r2SCAN+rVV10 run on monoclinic PdAu2F8 in C2/m, monoclinic, 197Au Mössbauer parameters finished: ΔEQ(Au) = 3.05 mm/s, Vzz at the Au nucleus = 24.9 ×10²¹ V/m², asymmetry parameter of the electric field gradient at Au = 1
r²SCAN run on Th3AuC in Cmcm, 197Au Mössbauer spectrum finished: ΔEQ(Au) = 2.57 mm/s, Vzz at the Au nucleus = 24.1 ×10²¹ V/m², asymmetry parameter of the electric field gradient at Au = 0.21
r²SCAN run on rhombohedral Y4Ir2Cu in R-3m, rhombohedral, 193Ir Mössbauer parameters finished: ΔEQ(Ir) = 0.07 mm/s, Vzz at the Ir nucleus = 0.46 ×10²¹ V/m², asymmetry parameter of the electric field gradient at Ir = 0.00
r²SCAN run on orthorhombic Fe3Rh3Ir2 in Pmmm, orthorhombic, 193Ir Mössbauer parameters finished: ΔEQ(Ir) = 1.06 mm/s, Vzz at the Ir nucleus = 6.13 ×10²¹ V/m², asymmetry parameter of the electric field gradient at Ir = 0.88
r2SCAN+rVV10 run on trigonal SrAu2Te2 in P-3m1, trigonal, 197Au Mössbauer parameters finished: ΔEQ(Au) = 3.51 mm/s, Vzz at the Au nucleus = 33.1 ×10²¹ V/m², asymmetry parameter of the electric field gradient at Au = 0.00
r²SCAN run on hexagonal HfZrAu2Ga2 in P-6m2, hexagonal, 197Au Mössbauer parameters finished: ΔEQ(Au) = 0.50 mm/s, Vzz at the Au nucleus = 4.71 ×10²¹ V/m², asymmetry parameter of the electric field gradient at Au = 0.00
r²SCAN run on tetragonal MgAu2F8 in I-4, tetragonal, 197Au Mössbauer parameters finished: ΔEQ(Au) = -1.77 mm/s, Vzz at the Au nucleus = -16.6 ×10²¹ V/m², asymmetry parameter of the electric field gradient at Au = 0.11
r²SCAN run on rhombohedral La2Rh3Au in R-3m, rhombohedral, 197Au Mössbauer parameters finished: ΔEQ(Au) = -3.41 mm/s, Vzz at the Au nucleus = -32.1 ×10²¹ V/m², asymmetry parameter of the electric field gradient at Au = 0.00